First-principles data

Formula  Symmetry  Method  Result
monoclinic Na3MoN3  Cc  r2SCAN meta-GGA  ρ_calc 3.26 g/cm3; decomposition energy ΔEd (compound minus competing phases) -57 meV per atom; cohesive energy of the solid 3.86 eV atom⁻¹
Zr7In3N2  Cmmm  r2SCAN meta-GGA  ρ_calc 7.33 g/cm3; decomposition energy ΔEd (compound minus competing phases) 72 meV per atom; cohesive energy of the solid 5.60 eV atom⁻¹; D(EF) 0.52 per eV per atom
Ca2CrO4  Pnma  r2SCAN+U  ρ_calc 3.23 g/cm3; decomposition energy ΔEd (compound minus competing phases) 3 meV per atom
orthorhombic TiVC  Pnma  r2SCAN meta-GGA  ρ_calc 5.13 g/cm3; decomposition energy ΔEd (compound minus competing phases) 78 meV per atom; cohesive energy of the solid 6.28 eV atom⁻¹; D(EF) 0.57 per eV per atom